DFT results

When InCrSe3 in P-3m1 is calculated with r2SCAN+rVV10, the theoretical lowest direct bandgap is 0.39 eV.